Computed values

r²SCAN+rVV10 run on single Cu adatom on Mo-substituted W(110) (Mo in 1/4 of the top layer) (remark: the added element's arrangement is assumed) finished: distance to the nearest W atom (at the easiest hop's saddle) = 2.47 Å, height above the clean surface's outermost atom (at the easiest hop's saddle) = 2.02 Å, Bader charge (at the easiest hop's saddle) = -0.18 e, magnitude of its Hirshfeld spin moment (at the easiest hop's saddle) = 0.00 μB